Simulation summary

PBE gives MnNb3S6 (space group P6322) a largest atomic moment of 3.78 μB, a magnetisation of 0.27 T, a size of the spin polarisation at Fermi level of 73 % and a lead of parallel spins over the best other order of 7 meV per magnetic atom.
r2SCAN+U gives FeYO3 (space group No. 161) a largest atomic moment of 3.91 μB, a magnetisation of 0.00 T and a lead of parallel spins over the best other order of -204.6 meV per magnetic atom. Measurements on FeYO3 (orthoferrite, Pnma) find a saturation magnetisation of 0.0106 T (weak net moment of canted antiferromagnet).